{"compound": "NiPdHg₂", "space_group": "P4/mmm, tetragonal", "method": "r2SCAN meta-GGA", "V/N [Å3/atom]": 16.6}